Simulation summary

1. clean (110) surface of tungsten, reaction Mo(NtBu)2(NMe2)2 → Mo(NtBu)2(NMe2)* + NMe2* (Mo(NtBu)2(NMe2)2 = bis(tert-butylimido)bis(dimethylamido)molybdenum) at a full inhibitor layer of aniline (bound by aniline → C6H6N* + ½ H2; 2.7 per nm²), 1.48 nm² periodic slab model: r2SCAN+rVV10 Mo–N distance between the reacting atoms in the transition state 2.87 Å, N–W distance between the reacting atoms in the transition state 3.74 Å
2. TiN(100) (clean surface), MoCl5 adsorbed on a full inhibitor layer of phenylphosphonic acid (bound by PhPO3H2 → PC6H6O3* + ½ H2; 4.5 per nm²), less one molecule per cell,, 1.78 nm² periodic slab model: rev-vdW-DF2//r2SCAN+rVV10 (remark: not checked against measurements; the adsorbed precursor is ionized, so this holds only at about one per cell) non-dissociative adsorption energy (negative if bound) -1.66 eV
3. a-HfO2 slab with 6.7 surface OH per nm², octylphosphonic acid adsorbed, 2.39 nm² periodic slab model: optB88-vdW//r2SCAN+rVV10 (remark: not checked against measurements; one patch of a glass that a learned potential made) non-dissociative adsorption energy (negative if bound) -2.37 eV
4. clean (0001) surface of ruthenium, reaction Si(OH)(OtBu)3 → C12H27O4Si* + H* (by O-H scission; Si(OH)(OtBu)3 = tris(tert-butoxy)(hydroxy)silane) at a full inhibitor layer of aniline (bound by aniline → C6H6N* + ½ H2; 1.9 per nm²), less one molecule per cell,, 1.57 nm² supercell, gas pressure 10 Pa: transition-state theory on rev-vdW-DF2//r2SCAN+rVV10 (remark: not checked against measurements; an unconfirmed saddle; assumes that the H is carried off; other bonds change too; with estimated vibrations) log10(net TOF / s⁻¹) at 150 °C, without competing reactions 4.2, log10(net TOF / s⁻¹) at 250 °C, without competing reactions 4.2, log10(net TOF / s⁻¹) at 350 °C, without competing reactions 4.1
5. clean (111) surface of copper, reaction Hf(MeCp)2Me2 → Hf(MeCp)2Me* + Me* (Hf(MeCp)2Me2 = dimethylbis(methylcyclopentadienyl)hafnium) at a full inhibitor layer of aniline (bound by aniline → C6H6N* + ½ H2; 5.4 per nm²), 1.48 nm² supercell, gas pressure 10 Pa: transition-state theory on r2SCAN+rVV10 (remark: not checked against measurements; a higher saddle may lie on the way; a surface atom is drawn up, over an unknown barrier; from a constrained structure, not a true saddle; the product can fall back, so it assumes a further step that takes 1 s; with estimated vibrations) log10(net TOF / s⁻¹) at 150 °C, without competing reactions -40.0, log10(net TOF / s⁻¹) at 250 °C, without competing reactions -35.0, log10(net TOF / s⁻¹) at 350 °C, without competing reactions -31.7
6. methylated amorphous SiO2 with 2.8 Si-CH3/nm² and 1.4 OH/nm² (model of SiOCH), bis(N,N'-diisopropylacetamidinato)manganese adsorbed on a full inhibitor layer of (dimethylamino)trimethylsilane (bound by SiMe3(NMe2) + H* → SiC3H9* + C2H7N; 0.7 per nm²), 1.45 nm² supercell, gas pressure 10 Pa: transition-state theory on r2SCAN+rVV10 (remark: not checked against measurements; one patch of a glass that a learned potential made; the slab may have a lower form; with estimated vibrations) log10 of the equilibrium site occupancy (fraction of sites) by the intact molecule at 250 °C, neglecting reactions -7.6